Formula  Symmetry  Theory  Density of states within about 0.4 eV of the Fermi energy [states/eV per atom]  Near-EF spin polarization [%]  Largest on-site spin moment [μB]
Ti5VO10  Amm2  GGA-PBEsol  0.585  51.54  1.526